Cu segregated at the Σ3 (111)[1-10] symmetric tilt grain boundary in fcc Rh, A = 0.75 nm² per solute | r²SCAN (remark: not checked against measurements; the host has moments that may be an artifact) | free-surface segregation energy, ΔE$_{seg}$^FS, relative to substitutional solute in bulk Rh, for the lowest-energy site on either fracture surface (negative = segregation favored): -0.37 eV